Relaxed structures from a DFT study of Ge on Hf's site at the coherent twin boundary through the cations on (111) in HfN (Fm-3m)

They can include metastable forms and reference structures, such as a clean host or a free molecule. Learned potentials proposed many of the starting structures, and made any amorphous part.

A guest at one site (GeHf125N126), relaxed in r2SCAN:
252
Lattice="9.6 0 0 -4.8 8.3139 0 0 0 36.7369" pbc="T T T"
Hf 1.607 0.928 1.246
Hf 4.793 0.928 1.246
Hf 8 0.927 1.242
Hf -0.008 3.7 1.241
Hf 3.2 3.687 1.246
Hf 6.408 3.7 1.241
Hf -1.6 6.457 1.241
Hf 1.597 6.465 1.242
Hf 4.803 6.465 1.242
N 0.011 1.848 2.547
N 6.389 1.848 2.547
N -1.6 4.619 2.549
N 1.605 4.609 2.547
N 4.795 4.609 2.547
N -3.194 7.399 2.547
N -0.006 7.399 2.547
N 3.2 7.39 2.48
N 3.2 1.848 2.559
Hf -1.6 2.772 3.842
Hf -3.2 5.542 3.842
Hf 0 5.542 3.842
Hf 3.2 5.596 3.815
Hf 1.647 8.287 3.815
Hf 4.753 8.287 3.815
Hf 3.2 0.007 3.86
Hf 1.606 2.768 3.86
Hf 4.794 2.768 3.86
N 1.539 0.889 5.124
N 4.861 0.889 5.124
N 3.2 3.765 5.124
N 8 0.934 5.175
N 0.004 3.693 5.181
N 6.397 3.693 5.181
N -1.6 6.47 5.181
N 1.591 6.461 5.175
N 4.809 6.461 5.175
Hf 0.007 1.844 6.474
Hf 6.393 1.844 6.474
Hf -1.6 4.619 6.478
Hf 1.606 4.615 6.474
Hf 4.794 4.615 6.474
Hf -3.2 7.398 6.474
Hf 0 7.398 6.474
Hf 3.2 7.39 6.456
Ge 3.2 1.848 6.629
N 0.001 0 7.733
N 6.399 0 7.733
N 1.569 2.789 7.742
N 4.831 2.789 7.742
N 8 2.769 7.733
N 0.002 5.544 7.733
N 3.2 5.542 7.733
N 6.398 5.544 7.733
N -1.6 8.278 7.742
Hf 1.599 0.923 9.13
Hf 4.801 0.923 9.13
Hf 8 0.918 9.121
Hf -0.02 3.707 9.141
Hf 3.2 3.696 9.13
Hf 6.42 3.707 9.141
Hf -1.6 6.443 9.141
Hf 1.605 6.469 9.121
Hf 4.795 6.469 9.121
N 0.002 0.001 10.519
N 6.398 0.001 10.519
N 1.595 2.774 10.517
N 4.805 2.774 10.517
N 8 2.763 10.522
N 0.007 5.547 10.522
N 3.2 5.54 10.519
N 6.393 5.547 10.522
N -1.6 8.308 10.517
Hf -0.001 1.848 11.77
Hf 3.2 1.848 11.768
Hf 6.401 1.848 11.77
Hf -1.6 4.619 11.786
Hf 1.599 4.62 11.77
Hf 4.801 4.62 11.77
Hf -3.2 7.389 11.77
Hf 0 7.389 11.77
Hf 3.2 7.39 11.777
N 1.599 0.923 13.065
N 4.801 0.923 13.065
N 8 0.924 13.067
N 0.002 3.694 13.067
N 3.2 3.696 13.065
N 6.398 3.694 13.067
N -1.6 6.469 13.067
N 1.599 6.466 13.067
N 4.801 6.466 13.067
Hf 0.001 0 14.401
Hf 6.399 0 14.401
Hf 1.598 2.772 14.399
Hf 4.802 2.772 14.399
Hf 8 2.769 14.399
Hf 0.002 5.544 14.399
Hf 3.2 5.542 14.401
Hf 6.398 5.544 14.399
Hf -1.6 8.312 14.399
N 0 1.848 15.703
N 3.2 1.848 15.7
N 6.4 1.848 15.703
N -1.6 4.619 15.7
N 1.6 4.619 15.703
N 4.8 4.619 15.703
N -3.2 7.39 15.703
N 0 7.39 15.703
N 3.2 7.39 15.7
Hf 1.601 0.924 16.996
Hf 4.799 0.924 16.996
Hf 8 0.924 16.997
Hf 0.001 3.695 16.998
Hf 3.2 3.694 16.996
Hf 6.399 3.695 16.998
Hf -1.6 6.467 16.998
Hf 1.599 6.466 16.997
Hf 4.801 6.466 16.997
N 0 0 18.307
N 3.2 0.001 18.307
N 6.4 0 18.307
N -1.6 2.772 18.307
N 1.6 2.771 18.307
N 4.8 2.771 18.307
N -3.2 5.542 18.307
N 0 5.542 18.307
N 3.2 5.543 18.307
Hf -0.001 1.848 19.616
Hf 3.2 1.848 19.615
Hf 6.401 1.848 19.616
Hf -1.6 4.619 19.616
Hf 1.6 4.619 19.616
Hf 4.801 4.619 19.616
Hf -3.2 7.39 19.616
Hf 0 7.39 19.616
Hf 3.2 7.39 19.618
N 1.6 0.924 20.912
N 4.8 0.924 20.912
N 8 0.923 20.913
N 0 3.695 20.912
N 3.2 3.695 20.912
N 6.4 3.695 20.912
N -1.6 6.467 20.912
N 1.6 6.466 20.913
N 4.8 6.466 20.913
Hf 0 0 22.217
Hf 3.2 0.001 22.217
Hf 6.4 0 22.217
Hf -1.6 2.772 22.217
Hf 1.601 2.771 22.217
Hf 4.799 2.771 22.217
Hf -3.199 5.542 22.217
Hf -0.001 5.542 22.217
Hf 3.2 5.542 22.217
N 0 1.847 23.547
N 3.2 1.848 23.548
N 6.4 1.847 23.547
N -1.6 4.619 23.547
N 1.6 4.619 23.547
N 4.8 4.619 23.547
N -3.201 7.39 23.547
N 0.001 7.39 23.547
N 3.2 7.39 23.547
Hf 1.6 0.924 24.838
Hf 4.8 0.924 24.838
Hf 8 0.924 24.838
Hf -0.001 3.695 24.837
Hf 3.2 3.695 24.838
Hf 6.401 3.695 24.837
Hf -1.6 6.466 24.837
Hf 1.6 6.466 24.838
Hf 4.8 6.466 24.838
N 0 0 26.098
N 3.2 0 26.1
N 6.4 0 26.098
N -1.6 2.772 26.1
N 1.6 2.771 26.1
N 4.8 2.771 26.1
N -3.199 5.542 26.1
N -0.001 5.542 26.1
N 3.2 5.543 26.098
Hf 0 1.847 27.489
Hf 3.2 1.848 27.49
Hf 6.4 1.847 27.489
Hf -1.6 4.619 27.49
Hf 1.6 4.619 27.489
Hf 4.8 4.619 27.489
Hf -3.2 7.39 27.489
Hf 0 7.39 27.489
Hf 3.2 7.39 27.49
N 3.2 0 28.881
N 1.6 2.771 28.881
N 4.8 2.771 28.881
N 8 2.77 28.879
N 0.002 5.543 28.879
N 3.2 5.544 28.877
N 6.398 5.543 28.879
N 1.602 8.313 28.877
N 4.799 8.313 28.877
Hf 1.596 0.922 30.135
Hf 4.804 0.922 30.135
Hf 8 0.924 30.14
Hf 0 3.695 30.133
Hf 3.2 3.7 30.135
Hf 6.4 3.695 30.133
Hf -1.6 6.466 30.133
Hf 1.6 6.466 30.14
Hf 4.8 6.466 30.14
N 0.005 1.85 31.429
N 3.2 1.848 31.429
N 6.395 1.85 31.429
N -1.6 4.619 31.433
N 1.6 4.614 31.429
N 4.8 4.614 31.429
N -3.196 7.393 31.429
N -0.004 7.393 31.429
N 3.2 7.39 31.429
Hf 1.598 2.773 32.765
Hf 4.802 2.773 32.765
Hf 8 2.764 32.762
Hf 0.007 5.546 32.762
Hf 3.2 5.545 32.76
Hf 6.393 5.546 32.762
Hf -1.6 8.311 32.765
Hf 1.602 8.313 32.76
Hf 4.798 8.313 32.76
N 1.599 0.923 34.062
N 4.801 0.923 34.062
N 8 0.93 34.068
N -0.004 3.697 34.062
N 3.2 3.696 34.062
N 6.404 3.697 34.062
N -1.6 6.462 34.062
N 1.595 6.463 34.068
N 4.805 6.463 34.068
Hf 3.2 7.39 35.338
Hf 3.2 1.848 35.365
Hf 0.005 1.85 35.361
Hf 6.395 1.85 35.361
Hf -1.6 4.619 35.36
Hf 1.6 4.613 35.361
Hf 4.8 4.613 35.361
Hf -3.195 7.393 35.361
Hf -0.005 7.393 35.361
N 1.597 2.773 36.674
N 4.803 2.773 36.674
N 8 2.767 36.665
N 0.004 5.545 36.665
N 3.2 5.545 36.667
N 6.396 5.545 36.665
N -1.6 8.311 36.674
N 1.602 8.313 36.667
N 4.798 8.313 36.667

A guest at one site (GeHf125N126), relaxed in r2SCAN:
252
Lattice="9.6 0 0 -4.8 8.3139 0 0 0 36.7369" pbc="T T T"
Hf 1.604 0.926 1.233
Hf 7.996 0.926 1.233
Hf 0 3.726 1.222
Hf -1.573 6.451 1.222
Hf 1.573 6.451 1.222
Hf 4.8 6.461 1.233
Hf 4.8 0.944 1.251
Hf 3.217 3.685 1.251
Hf 6.383 3.685 1.251
N 0 1.861 2.531
N -1.593 4.623 2.522
N 1.593 4.623 2.522
N -3.189 7.383 2.531
N 0 7.382 2.522
N 3.189 7.383 2.531
N 3.183 1.838 2.553
N 6.417 1.838 2.553
N 4.8 4.639 2.553
Ge 0 0 3.842
Hf -1.605 2.795 3.841
Hf 1.605 2.795 3.841
Hf 4.8 2.771 3.842
Hf -3.181 5.526 3.841
Hf 3.181 5.526 3.841
Hf -1.577 8.306 3.841
Hf 1.577 8.306 3.841
Hf 0 5.543 3.862
N 1.64 0.947 5.202
N 4.8 0.944 5.195
N 7.96 0.947 5.202
N 0 3.665 5.176
N 3.217 3.685 5.195
N 6.383 3.685 5.195
N 4.8 6.42 5.202
N -1.626 6.481 5.176
N 1.626 6.481 5.176
Hf 0 1.855 6.49
Hf 3.22 1.859 6.513
Hf 6.38 1.859 6.513
Hf -1.589 4.625 6.454
Hf 1.589 4.625 6.454
Hf 4.8 4.596 6.513
Hf -3.193 7.386 6.49
Hf 0 7.378 6.454
Hf 3.193 7.386 6.49
N 0 0 7.722
N -1.6 2.776 7.729
N 1.6 2.776 7.729
N -3.196 5.54 7.729
N 0 5.543 7.741
N 3.196 5.54 7.729
N -1.596 8.311 7.729
N 1.596 8.311 7.729
N 4.8 2.771 7.764
Hf 1.599 0.923 9.124
Hf 4.8 0.919 9.128
Hf 8.002 0.923 9.124
Hf 0 3.696 9.121
Hf 3.196 3.697 9.128
Hf 6.404 3.697 9.128
Hf -1.599 6.466 9.121
Hf 1.599 6.466 9.121
Hf 4.8 6.468 9.124
N 0 0 10.512
N 3.197 0.001 10.513
N 6.403 0.001 10.513
N -1.599 2.768 10.513
N 1.599 2.768 10.513
N 4.8 2.771 10.521
N -3.202 5.545 10.513
N 0 5.543 10.514
N 3.202 5.545 10.513
Hf 0 1.849 11.78
Hf 3.201 1.848 11.783
Hf 6.399 1.848 11.783
Hf -1.599 4.619 11.778
Hf 1.599 4.619 11.778
Hf 4.8 4.618 11.783
Hf -3.199 7.389 11.78
Hf 0 7.389 11.778
Hf 3.199 7.389 11.78
N 1.599 0.923 13.067
N 4.8 0.921 13.067
N 8.001 0.923 13.067
N 0 3.695 13.068
N 3.198 3.696 13.067
N 6.402 3.696 13.067
N -1.6 6.467 13.068
N 1.6 6.467 13.068
N 4.8 6.468 13.067
Hf 0 0 14.398
Hf 3.201 0.001 14.397
Hf 6.399 0.001 14.397
Hf 1.601 2.771 14.397
Hf 4.8 2.771 14.395
Hf 7.999 2.771 14.397
Hf 0 5.543 14.397
Hf 3.201 5.541 14.397
Hf 6.399 5.541 14.397
N 0 1.849 15.702
N 3.2 1.848 15.704
N 6.4 1.848 15.704
N -1.6 4.619 15.703
N 1.6 4.619 15.703
N 4.8 4.619 15.704
N -3.199 7.389 15.702
N 0 7.39 15.703
N 3.199 7.389 15.702
Hf 1.599 0.923 16.999
Hf 4.8 0.923 16.998
Hf 8.001 0.923 16.999
Hf 0 3.695 16.999
Hf 3.199 3.695 16.998
Hf 6.401 3.695 16.998
Hf -1.6 6.466 16.999
Hf 1.6 6.466 16.999
Hf 4.8 6.468 16.999
N 0 0 18.309
N 3.2 0.001 18.308
N 6.4 0.001 18.308
N -1.601 2.771 18.308
N 1.601 2.771 18.308
N 4.8 2.771 18.306
N -3.2 5.542 18.308
N 0 5.543 18.307
N 3.2 5.542 18.308
Hf 0 1.848 19.616
Hf 3.201 1.848 19.617
Hf 6.399 1.848 19.617
Hf -1.599 4.619 19.616
Hf 1.599 4.619 19.616
Hf 4.8 4.618 19.617
Hf -3.199 7.39 19.616
Hf 0 7.389 19.616
Hf 3.199 7.39 19.616
N 1.599 0.923 20.911
N 4.8 0.923 20.911
N 8.001 0.923 20.911
N 0 3.695 20.913
N 3.199 3.695 20.911
N 6.401 3.695 20.911
N -1.6 6.467 20.913
N 1.6 6.467 20.913
N 4.8 6.468 20.911
Hf 0 0 22.22
Hf 3.2 0.001 22.217
Hf 6.4 0.001 22.217
Hf 1.601 2.771 22.217
Hf 4.8 2.771 22.217
Hf 7.999 2.771 22.217
Hf 0 5.543 22.217
Hf 3.201 5.542 22.217
Hf 6.399 5.542 22.217
N 0 1.849 23.547
N 3.2 1.848 23.547
N 6.4 1.848 23.547
N -1.599 4.619 23.547
N 1.599 4.619 23.547
N 4.8 4.619 23.547
N -3.199 7.389 23.547
N 0 7.389 23.547
N 3.199 7.389 23.547
Hf 1.6 0.924 24.836
Hf 4.8 0.925 24.836
Hf 8 0.924 24.836
Hf 0 3.695 24.838
Hf 3.201 3.695 24.836
Hf 6.399 3.695 24.836
Hf -1.6 6.467 24.838
Hf 1.6 6.467 24.838
Hf 4.8 6.466 24.836
N 0 0 26.099
N 3.2 0.001 26.099
N 6.4 0.001 26.099
N -1.6 2.771 26.099
N 1.6 2.771 26.099
N 4.8 2.771 26.1
N -3.201 5.543 26.099
N 0 5.543 26.099
N 3.201 5.543 26.099
Hf 0 1.848 27.488
Hf 3.2 1.847 27.488
Hf 6.4 1.847 27.488
Hf -1.6 4.619 27.489
Hf 1.6 4.619 27.489
Hf 4.8 4.619 27.488
Hf -3.2 7.39 27.488
Hf 0 7.39 27.489
Hf 3.2 7.39 27.488
N 0 0 28.881
N -1.599 2.773 28.878
N 1.599 2.773 28.878
N 4.8 2.771 28.879
N -3.198 5.543 28.878
N 0 5.543 28.877
N 3.198 5.543 28.878
N -1.599 8.312 28.878
N 1.599 8.312 28.878
Hf 1.604 0.926 30.129
Hf 4.8 0.924 30.135
Hf 7.996 0.926 30.129
Hf 0 3.699 30.139
Hf 3.2 3.695 30.135
Hf 6.4 3.695 30.135
Hf -1.597 6.464 30.139
Hf 1.597 6.464 30.139
Hf 4.8 6.462 30.129
N 0 1.84 31.428
N 3.196 1.845 31.429
N 6.404 1.845 31.429
N -1.606 4.616 31.425
N 1.606 4.616 31.425
N 4.8 4.624 31.429
N -3.207 7.394 31.428
N 0 7.397 31.425
N 3.207 7.394 31.428
Hf 0 0 32.769
Hf -1.598 2.779 32.76
Hf 1.598 2.779 32.76
Hf 4.8 2.771 32.755
Hf -3.192 5.54 32.76
Hf 0 5.543 32.752
Hf 3.192 5.54 32.76
Hf -1.594 8.308 32.76
Hf 1.594 8.308 32.76
N 1.607 0.928 34.053
N 4.8 0.933 34.064
N 7.993 0.928 34.053
N 0 3.688 34.066
N 3.208 3.691 34.064
N 6.392 3.691 34.064
N -1.606 6.47 34.066
N 1.606 6.47 34.066
N 4.8 6.459 34.053
Hf -1.602 4.618 35.348
Hf 1.602 4.618 35.348
Hf 0 7.392 35.348
Hf 0 1.836 35.359
Hf 3.194 1.844 35.368
Hf 6.406 1.844 35.368
Hf 4.8 4.626 35.368
Hf -3.21 7.396 35.359
Hf 3.21 7.396 35.359
N 4.8 2.771 36.65
N 0 5.543 36.635
N 0 0 36.683
N -1.595 2.78 36.673
N 1.595 2.78 36.673
N -3.19 5.542 36.673
N 3.19 5.542 36.673
N -1.594 8.305 36.673
N 1.594 8.305 36.673

A guest at one site (GeHf125N126), relaxed in r2SCAN:
252
Lattice="9.6 0 0 -4.8 8.3139 0 0 0 36.7369" pbc="T T T"
Hf 1.6 0.924 1.232
Hf 4.8 0.93 1.241
Hf 8.003 0.931 1.243
Hf -0.005 3.693 1.238
Hf 3.205 3.692 1.241
Hf 6.404 3.697 1.238
Hf -1.605 6.463 1.238
Hf 1.599 6.466 1.23
Hf 4.807 6.465 1.243
N 0.008 1.846 2.548
N 3.196 1.845 2.545
N 6.398 1.849 2.534
N -1.597 4.621 2.539
N 1.601 4.614 2.53
N 4.8 4.616 2.534
N -3.197 7.398 2.548
N -0.003 7.394 2.53
N 3.206 7.393 2.525
Hf 4.809 2.776 3.842
Hf 7.989 2.772 3.84
Hf 0.004 5.545 3.834
Hf 6.396 5.533 3.84
Hf 3.203 5.551 3.827
Hf 1.609 8.313 3.827
Hf 3.203 0.002 3.851
Hf 9.599 0 3.854
Hf 1.603 2.773 3.851
N 1.605 6.469 5.106
N 1.602 0.925 5.17
N 4.788 0.937 5.168
N 8.01 0.939 5.177
N -0.009 3.684 5.17
N 3.205 3.678 5.168
N 6.404 3.697 5.184
N -1.614 6.464 5.17
N 4.818 6.467 5.177
Hf 1.604 4.662 6.426
Hf 0.039 7.372 6.426
Hf 3.165 7.37 6.429
Hf 3.164 1.827 6.534
Hf 6.39 1.843 6.463
Hf 0.023 1.856 6.497
Hf -1.596 4.621 6.478
Hf 4.791 4.613 6.463
Hf -3.181 7.406 6.497
N 4.779 2.759 7.733
N 8 2.768 7.732
N 1.615 2.908 7.651
N -0.001 5.542 7.729
N 3.191 5.545 7.728
N 6.398 5.544 7.732
N 4.679 8.244 7.673
N -1.474 8.259 7.651
N 1.598 8.304 7.728
Ge 1.238 0.715 9.121
Hf 4.793 0.887 9.121
Hf 7.955 0.919 9.121
Hf 0.029 3.676 9.121
Hf 3.164 3.708 9.121
Hf 6.384 3.686 9.121
Hf 4.774 6.429 9.121
Hf -1.602 6.501 9.121
Hf 1.583 6.456 9.121
N 4.779 2.759 10.51
N 8 2.768 10.51
N -0.001 5.542 10.514
N 3.191 5.545 10.515
N 6.398 5.544 10.51
N 1.598 8.304 10.515
N 1.615 2.908 10.592
N 4.679 8.244 10.569
N -1.474 8.259 10.592
Hf 3.164 1.827 11.709
Hf 0.023 1.856 11.745
Hf -3.181 7.406 11.745
Hf 6.39 1.843 11.78
Hf -1.596 4.621 11.765
Hf 4.791 4.613 11.78
Hf 1.604 4.662 11.817
Hf 0.039 7.372 11.817
Hf 3.165 7.37 11.814
N 1.602 0.925 13.073
N 4.788 0.937 13.074
N 8.01 0.939 13.066
N -0.009 3.684 13.072
N 3.205 3.678 13.074
N 6.404 3.697 13.059
N -1.614 6.464 13.072
N 1.605 6.469 13.136
N 4.818 6.467 13.066
Hf 3.203 0.002 14.391
Hf 9.599 0 14.388
Hf 1.603 2.773 14.391
Hf 4.809 2.776 14.4
Hf 7.989 2.772 14.403
Hf 0.004 5.545 14.409
Hf 6.396 5.533 14.403
Hf 3.203 5.551 14.415
Hf 1.609 8.313 14.415
N 0.008 1.846 15.695
N 3.196 1.845 15.697
N 6.398 1.849 15.709
N -1.597 4.621 15.703
N 1.601 4.614 15.712
N 4.8 4.616 15.709
N -3.197 7.398 15.695
N -0.003 7.394 15.712
N 3.206 7.393 15.718
Hf 1.6 0.924 17.01
Hf 4.8 0.93 17.001
Hf 8.003 0.931 16.999
Hf -0.005 3.693 17.004
Hf 3.205 3.692 17.001
Hf 6.404 3.697 17.004
Hf -1.605 6.463 17.004
Hf 1.599 6.466 17.012
Hf 4.807 6.465 16.999
N 3.206 0 18.307
N 6.403 0 18.311
N 1.603 2.777 18.307
N 4.802 2.773 18.314
N 7.999 2.771 18.317
N 0.002 5.544 18.312
N 3.201 5.545 18.311
N 6.399 5.542 18.317
N 4.795 8.311 18.31
Hf 0.005 1.848 19.616
Hf 3.198 1.847 19.619
Hf 6.4 1.846 19.62
Hf -1.595 4.622 19.618
Hf 1.601 4.617 19.621
Hf 4.798 4.62 19.62
Hf -3.197 7.395 19.616
Hf -0.001 7.392 19.621
Hf 3.203 7.392 19.626
N 1.6 0.924 20.921
N 4.8 0.926 20.917
N 8.004 0.928 20.914
N -0.002 3.694 20.917
N 3.202 3.694 20.917
N 6.403 3.697 20.912
N -1.602 6.466 20.917
N 1.601 6.467 20.912
N 4.805 6.468 20.914
Hf 1.601 2.776 22.217
Hf 4.804 2.774 22.22
Hf 7.999 2.77 22.221
Hf 0.005 5.546 22.22
Hf 3.2 5.544 22.219
Hf 6.399 5.542 22.221
Hf -1.596 8.313 22.217
Hf 1.601 8.313 22.219
Hf 4.797 8.312 22.219
N 0.006 1.848 23.549
N 6.399 1.848 23.55
N -1.598 4.62 23.547
N 4.8 4.618 23.55
N -3.196 7.395 23.549
N 3.199 1.847 23.55
N 1.602 4.616 23.553
N -0.001 7.393 23.553
N 3.202 7.391 23.552
Hf 1.599 0.923 24.845
Hf 4.804 0.925 24.842
Hf 8 0.926 24.839
Hf -0.001 3.696 24.842
Hf 3.203 3.698 24.842
Hf 6.402 3.696 24.839
Hf -1.6 6.465 24.842
Hf 1.602 6.468 24.838
Hf 4.802 6.466 24.839
N 0 0 26.1
N 3.202 0.001 26.099
N 6.402 0 26.101
N -1.6 2.772 26.101
N 1.602 2.773 26.099
N 4.802 2.772 26.1
N -3.199 5.543 26.101
N 0.003 5.544 26.1
N 3.201 5.544 26.101
Hf 0.001 1.848 27.49
Hf 3.202 1.849 27.49
Hf 6.401 1.847 27.49
Hf -1.598 4.62 27.49
Hf 1.601 4.62 27.49
Hf 4.801 4.62 27.49
Hf -3.199 7.39 27.49
Hf 0.002 7.391 27.49
Hf 3.201 7.391 27.49
N 0 0 28.879
N 3.202 0.001 28.881
N 6.402 0 28.879
N -1.6 2.772 28.878
N 1.602 2.773 28.881
N 4.802 2.772 28.879
N -3.199 5.543 28.878
N 0.003 5.544 28.879
N 3.201 5.544 28.879
Hf 1.599 0.923 30.134
Hf 4.804 0.925 30.137
Hf 8 0.926 30.14
Hf -0.001 3.696 30.137
Hf 3.203 3.698 30.137
Hf 6.402 3.696 30.14
Hf -1.6 6.465 30.137
Hf 1.602 6.468 30.142
Hf 4.802 6.466 30.14
N 0.006 1.848 31.431
N 3.199 1.847 31.429
N 6.399 1.848 31.43
N -1.598 4.62 31.433
N 1.602 4.616 31.427
N 4.8 4.618 31.43
N -3.196 7.395 31.431
N -0.001 7.393 31.427
N 3.202 7.391 31.427
Hf 1.601 2.776 32.762
Hf 4.804 2.774 32.759
Hf 7.999 2.77 32.758
Hf 0.005 5.546 32.759
Hf 3.2 5.544 32.76
Hf 6.399 5.542 32.758
Hf -1.596 8.313 32.762
Hf 1.601 8.313 32.76
Hf 4.797 8.312 32.76
N 1.6 0.924 34.058
N 4.8 0.926 34.063
N 8.004 0.928 34.065
N -0.002 3.694 34.062
N 3.202 3.694 34.063
N 6.403 3.697 34.067
N -1.602 6.466 34.062
N 1.601 6.467 34.068
N 4.805 6.468 34.065
Hf 0.005 1.848 35.363
Hf 3.198 1.847 35.36
Hf 6.4 1.846 35.359
Hf -1.595 4.622 35.361
Hf 1.601 4.617 35.358
Hf 4.798 4.62 35.359
Hf -3.197 7.395 35.363
Hf -0.001 7.392 35.358
Hf 3.203 7.392 35.353
N 3.206 0 36.672
N 6.403 0 36.669
N 1.603 2.777 36.672
N 4.802 2.773 36.665
N 7.999 2.771 36.663
N 0.002 5.544 36.667
N 3.201 5.545 36.669
N 6.399 5.542 36.663
N 4.795 8.311 36.669
